Simulation summary

Q: What does PET-OMAD-S (machine-learned potential) give for Sn₂Ge₅Si in I4̄2m (-1% biaxial strain parallel to (001))?
A: The strain energy is 1.265 meV per atom and the average in-plane stress (tensile positive) is -0.821 GPa.

Q: What does GGA-PBEsol give for ZrTi₃Si₃Ge in Pm (-4.5% equibiaxial strain in (001), other strain components zero) (remark: doubtful)?
A: The strain energy is 79.20 meV per atom.

Q: What does BLYP give for SnGe7Si4 in P3m1 (+1% biaxial strain in the (0001) plane)?
A: The strain energy is 2.120 meV per atom and the average in-plane stress (tensile positive) is 1.325 GPa.

Task: estimate the PET-OMat-S+D3(BJ) (machine-learned potential) result for zinc-blende InP (+1% biaxial strain parallel to (001)).
Answer: strain energy 1.223 meV per atom and average in-plane stress (tensile positive) 0.774 GPa

Task: estimate the PET-OMAD-S (machine-learned potential) result for the hafnium zirconium titanium nitride Hf₂ZrTiN₄ in Cm (+3% biaxial strain parallel to (010)).
Answer: strain energy 27.35 meV per atom and average in-plane stress (tensile positive) 12.96 GPa

Q: What does PET-MAD-S 1.6 (machine-learned potential) give for V2H in C222 (-1.6% biaxial strain in the (100) plane)?
A: The strain energy is 3.988 meV per atom and the average in-plane stress (tensile positive) is -4.423 GPa.

Task: estimate the PET-OMat-S (machine-learned potential) result for the indium gallium aluminum selenide InGaAl₂Se₆ in R3 (shear strain of +2.25% between the [0001] and [11̄00] directions).
Answer: strain energy 0.630 meV per atom and shear stress 0.408 GPa

Task: estimate the LDA result for the cobalt nickel silicide CoNiSi₄ in C2/m (+1% biaxial strain parallel to (001)).
Answer: strain energy 2.004 meV per atom and average in-plane stress (tensile positive) 2.761 GPa

Q: What does GGA-PBEsol give for the strontium zirconium tin oxide Sr₂ZrSnO₆ in I4/m (+1.5% equibiaxial strain in (001), other strain components zero)?
A: The strain energy is 5.810 meV per atom and the average in-plane stress (tensile positive) is 4.808 GPa.

Q: What does MACE-MPA-0 (machine-learned potential) give for the chromium phosphide Cr₃P in I4̄ (+0.5% biaxial strain parallel to (001)) (remark: doubtful)?
A: The strain energy is 0.655 meV per atom and the average in-plane stress (tensile positive) is 1.849 GPa.

Task: estimate the GFN1-xTB (tight binding) result for Al₃PAs₂ in Imm2 (-1.5% [010] uniaxial strain, lateral dimensions fixed).
Answer: strain energy 1.832 meV per atom and uniaxial stress (tension positive) -1.848 GPa

Task: estimate the PET-OMat-S (machine-learned potential) result for α-NaAlO₂ (+2.4% equibiaxial strain in (0001), other strain components zero).
Answer: strain energy 13.33 meV per atom and average in-plane stress (tensile positive) 8.652 GPa